Computed values

Compound  Space group  Functional  Result
calcite-type FeBO3  -  GGA-PBEsol  magnetic moment per atom 0.00 μB/atom
Al4 Co1 Ni1 Ru2  Immm  SevenNet-0 (machine-learned potential)  aggregate shear-wave velocity V_S 2.619 km/s; elastic Debye temperature θ_D 375.8 K